Calculations on Sr2TiNbO6 (P4/mmm) (-2.4% [001] uniaxial strain) with DFT (PBE) yield an average DOS within approximately ±0.2 eV of the Fermi level of 0.190 states/eV per atom.

With MACE-MPA-0 (machine-learned potential), we obtain for Sc2MgCdIn2O8 (Pm) a Voigt–Reuss–Hill shear modulus of 39.26 GPa, an aggregate Young's modulus Y (VRH) of 106.0 GPa, a Poisson's ratio from the Hill-averaged bulk and shear moduli of 0.350, an isotropic aggregate VP of 5.809 km/s, a transverse sound velocity vt of the polycrystalline aggregate of 2.793 km/s and a Debye temperature from elastic constants of 390.1 K.

Calculations on ordered GaP0.5As0.5 (Pmn2_1) (under biaxial strain of -1% in the (001) plane) with MACE-MPA-0 (machine-learned potential) yield an atomic volume of 21.9 Å³ per atom.

With CHGNet 0.3.0+D3(BJ) (machine-learned potential), we obtain for ordered Cd0.5Zn0.5S0.5Se0.5 (P3m1) (keeping the HgZnSSe lattice) a lowest q = 0 optical phonon frequency ν_opt (minus sign if imaginary) of 30.27 cm^-1.

Calculations on ordered Ga0.5Al0.5As (P3m1) with PET-OMat-S (machine-learned potential) yield a bulk modulus of 63 GPa.

With MACE-MPA-0 (machine-learned potential), we obtain for HfWSi4 (F222) a Voigt–Reuss–Hill shear modulus of 111.3 GPa and an aggregate Young's modulus Y (VRH) of 278.6 GPa.

Calculations on aluminium chloride (C2/m) (under biaxial strain of -0.75% in the (001) plane) with PBE+D3(BJ) yield a computed energy gap of 5.09 eV.

Calculations on Ru4RhCoAl6 (P4mm) with r2SCAN meta-GGA yield an atomic volume of 13.0 Å³ per atom.